{"formula": "largely disordered Ca on amorphous HfO2 with 2 O/nm² between them", "xc": "r2SCAN meta-GGA", "remark": "a learned potential made the glass", "Φm,vac (separated metal slab) [eV]": 3.049, "rigid work of separation [J/m2]": 3.313}
{"formula": "crystalline Ni₃Ta gate on HfO₂, with 4.5 O/nm² at the interface", "xc": "r2SCAN meta-GGA", "remark": "a learned potential made the glass", "Φm,vac (separated metal slab) [eV]": 5.218, "rigid work of separation [J/m2]": 3.686}
{"formula": "crystalline VWN₂ gate on ZrO₂", "xc": "r2SCAN meta-GGA", "remark": "a learned potential made the glass", "Φm,vac (separated metal slab) [eV]": 3.543, "rigid work of separation [J/m2]": 2.337}
{"formula": "largely disordered BeHf gate on ZrO₂", "xc": "r2SCAN meta-GGA", "remark": "a learned potential made the glass", "Φm,vac (separated metal slab) [eV]": 3.700, "rigid work of separation [J/m2]": 4.646}